r²SCAN+rVV10//rev-vdW-DF2 gives MoHCl3(ads) → MoCl3(ads) + H(ads) on the Mo(110) surface (remark: the same calculation in rev-vdW-DF2 missed its lab check; further bonds break past the saddle) an activation barrier from the adsorbed reactant of 0.65 eV.
RPBE//rev-vdW-DF2 gives the reaction Rh(C2H5)(PF3)2* → Rh(C2H4)(PF3)2* + H* on Rh(111) an activation barrier from the adsorbed reactant of 0.85 eV.
r²SCAN+rVV10//rev-vdW-DF2 predicts that the reaction TiCp2* → Ti(cyclo[CCHCHCHCH])(Cp)* + H* on Si-terminated C54-TiSi2(111) (remark: the same calculation in rev-vdW-DF2 missed its lab check) has an activation barrier from the adsorbed reactant of 0.61 eV.
r²SCAN+rVV10//rev-vdW-DF2 gives the reaction Sc(C2H5)Br2* → Sc(C2H4)Br2* + H* on Al/Sc-terminated Al3Sc(111) (remark: the same calculation in rev-vdW-DF2 missed its lab check; the barrier may be too low, as DFT didn't follow the whole path) an activation barrier from the adsorbed reactant of 0.85 eV.